First-principles data

## gas-phase ion-pair formation e⁻ + Si(OMe)(OEt) → Si(OMe)⁺ + OEt⁻ + e⁻
B2GP-PLYP-D3(BJ)//ωB97X-D3(BJ) results
remark: not checked against measurements
thermodynamic threshold energy at 0 K: 9.29 eV

## a free-standing (001) film of 6 cation layers cut from polar orthorhombic (Pca21) ZrO2, polar axis c, 1×2 cell, with 1 × (O²⁻ added on the positive face and O²⁻ taken off on the negative face) per 53 Å² cell
HSE06 on r²SCAN+rVV10 geometries results
remark: not checked against measurements; the k-mesh can miss a band edge
bulk-referenced electron affinity (positive polarization face): 2.66 eV
electron affinity from the bulk CBM at the negative polar surface: 3.24 eV

## amorphous In-Ga-Zn-O (In:Ga:Zn = 1:2:1), Ga atom (bonded to 6 O at 1.92 to 2.33 Å), quenched, defect-free, sample ID 1
r²SCAN with semicore states results
remark: such values missed their lab check; a learned potential made the glass
⁷¹Ga quadrupole coupling C_Q (eQV_zz/h): 22.0 MHz

## gaseous CCl⁻, triplet, anion of: chloromethylidyne radical
ωB97M-V//ωB97X-D3(BJ) results
remark: the singlet is spin-contaminated, so the true gap is probably about twice this
singlet–triplet electronic energy gap (ES − ET): 0.50 eV

## one Ga atom on free-standing graphene with a six-atom hole (one ring) whose 6 rim atoms are replaced by N, at the transition state for passing through
r²SCAN+rVV10 results
vertical distance from the sheet midplane: 0.00 Å
Bader charge on the Ga atom: 0.78 e
m_Hirshfeld(Ga): 0.00 Bohr magnetons
total spin moment M_tot: 0 Bohr magnetons
nearest-neighbour Ga–N distance: 2.57 Å
E_def of the sheet: 0.04 eV

## amorphous In-Ga-Zn-O (In:Ga:Zn = 5:1:3), In atom (bonded to 5 O; 2.81 Å from the defect) at interstitial H (charge -1; as H on metal; nearest metals In at 1.9 Å, In at 1.9 Å, In at 2.5 Å, In at 2.8 Å and Zn at 3.3 Å)
r²SCAN results
remark: such values missed their lab check, which had only other elements; a learned potential made the glass; usually not the lowest form at this charge; the sign means little, as η is near 1
¹¹⁵In quadrupolar coupling constant C_Q: -143 MHz
EFG asymmetry parameter η: 0.94

## clean Cu(111), Cl atom (bonded to 3 Cu of the surface) of reacted SiCl2 (split into ClSi (on Cu) and Cl (on Cu)), at a coverage of 1.14/nm²
PBEsol ΔSCF on r²SCAN+rVV10 geometries results
remark: not checked against measurements; other products may be lower
Cl 2p3/2 BE shift (after adding the work function of the surface without adsorbates, reference: Cl attached to Si in SiCl₂ vapor): -2.81 eV

## low-density a-InGaZnO₄ model with ρ = 5.53 g·cm⁻³, Zn atom (bonded to 4 O; 3.96 Å from the defect) at an O vacancy (charge +2; the missing O was bonded to 3 Ga and 1 Zn; nearest metals Ga at 2.1 Å, Zn at 2.3 Å, Ga at 2.4 Å, Ga at 2.4 Å and Ga at 3.1 Å)
r²SCAN results
remark: not checked against measurements; a learned potential made the glass; without the cell's charged background, about 0.2 eV higher per unit of positive charge; with the core hole its sign may differ
initial-state ΔBE(Zn 1s) vs. the Zn mean in the defect-free film: 0.17 eV
initial-state ΔBE(Zn 1s) vs. the same atom without the defect: 0.16 eV